Computed values

SiO2(0001) (α-quartz) with a surface hydroxyl density of 9.7 nm⁻² in the form of geminal silanols, etch step (*O)2Si(OH)2 + COF2(g) → (*O)2SiF(OH) + COF(OH)(g) (COF2 replacing OH), 1.44 nm² cell / rev-vdW-DF2//r2SCAN+rVV10 (remark: r2SCAN+rVV10 missed its lab check on barriers) / ΔE‡ relative to the adsorbed state: 1.00 eV / TS energy relative to separated reactants: 0.76 eV / reverse barrier from the adsorbed products: 1.94 eV / maximum energy climb along the path through desorption, from any state to a later one: 1.00 eV